LAK gives La5Cu4As4O4Cl2 [I4/mmm] (r2SCAN structure) a mean Fermi velocity v_F of 5.12 ×10⁵ m/s.
LAK gives CaCuSn [Imm2] (r2SCAN-relaxed structure, a < c < b) a mean Fermi velocity v_F of 5.62 ×10⁵ m/s.